First-principles data

Sb3Te2 [R-3m]
functional: r²SCAN+rVV10
field gradient Vzz at Sb: 4.99 10²¹ V/m²
asymmetry η of the gradient at Sb: 0.00
frequency of ¹²¹Sb's highest NQR line: 19.7 MHz